monoclinic hafnium oxide [P21/c], Ti(Hf)-Y(Hf) complex by HSE06 (remark: the host may rearrange around Ti_Hf–Y_Hf(+1)) -> pair binding energy (positive means attraction) for Ti(Hf)[+1] + Y(Hf)[0] -> (Ti(Hf)–Y(Hf))[+1] 0.33 eV